Calculated properties

Within r2SCAN+rVV10, Ga replacing Al (site 3 of 3) in MnCo₃Al₂ intermetallic (P-3m1) (1 in 12) is found to have a DOS within ~0.4 eV of EF of 0.516 states/eV per atom, a spin polarization ratio near the Fermi energy of 35.06 %, a total magnetization of the cell of 27.11 Bohr magnetons and a largest on-site spin moment of 3.163 Bohr magnetons.
A neutral missing Al atom (next to 4 Ag, 6 Al and 2 Cu) in Ag₃Cu₂Al₅ intermetallic (Cm) (30-atom cell) was studied in PBEsol+D3(BJ), where its DOS within ~0.4 eV of EF equals 0.251 states/eV per atom.
MgPtNiAl intermetallic (F-43m) was studied in v2-sregTM, where its DOS within ~0.4 eV of EF equals 0.503 states/eV per atom.
Within HSE06, a neutral Ag-on-In antisite in Au8Ag3In2 (Cmmm) (26-atom cell) is found to have a DOS within ~0.4 eV of EF of 0.265 states/eV per atom.
Ag substituting for Ru (site 1 of 2) in Ru3Rh2CoAl6 (C2/m) (1 in 6) was studied in r²SCAN, where its DOS within ~0.4 eV of EF equals 0.227 states/eV per atom.
Within GGA-PBEsol, Mg2RhAl3 (R-3m) is found to have a DOS within ~0.4 eV of EF of 0.346 states/eV per atom, a Hill shear modulus of 61.44 GPa, a Hill-averaged Young's modulus of 152.3 GPa, an elastic stiffness coefficient c11 of 163.9 GPa, an elastic stiffness coefficient c12 of 54.97 GPa and an elastic stiffness coefficient c13 of 55.70 GPa.
Within r²SCAN, Si substituting for In in Y4InSnC2 (P-6m2) (1 in 4) is found to have a DOS within ~0.4 eV of EF of 0.364 states/eV per atom.
BaPdAgZn intermetallic (R3m) was studied in AM05, where its DOS within ~0.4 eV of EF equals 0.400 states/eV per atom.
Within r²SCAN, a neutral Ar interstitial in Rh2Cd5 (Pbam) (28-atom cell) is found to have a DOS within ~0.4 eV of EF of 0.347 states/eV per atom.
the yttrium nickel silicide YNi₃Si₃ (I4/mmm) was studied in GGA-PBEsol, where its DOS within ~0.4 eV of EF equals 0.373 states/eV per atom.
Within SCAN+rVV10, Tl2Fe3S4 (Ibam) is found to have a DOS within ~0.4 eV of EF of 0.644 states/eV per atom.
Within N12, a neutral Pd-on-Sb antisite (site 2 of 2) in Pd12GaSb3 (P4/mmm) (32-atom cell) is found to have a DOS within ~0.4 eV of EF of 0.592 states/eV per atom.